The (001) surface of MgAl4 [C2/m] (18.7 Å film) was studied in DFT-PBEsol, where its work function equals 4.29 eV.

Within DFT-PBE, monoclinic Ga2FeMnF10 [C2/m] is found to have a magnetic moment of 0.64 μB/atom.